interstitial S at the (10 -6 -4 1)/(8 -6 -2 -9) asymmetric grain boundary (70°) of hcp Ru, site ranked 2 of 76 from the most stable by a learned potential, 0.99 solute atoms per nm² by r2SCAN (remark: not checked against measurements; the solute changed the boundary's structure) => energy of segregation from the most favorable bulk Ru site (negative for exothermic segregation) -2.77 eV